DFT results

At the r²SCAN level, Co2Al5 (space group P6_3/mmc) (-1.5% isotropic strain within the (0001) plane) shows a density of states within about 0.4 eV of the Fermi level of 0.246 states/eV per atom, an energy relative to the unstrained cell of 6.127 meV/atom and a mean in-plane stress, positive in tension of -4.863 GPa.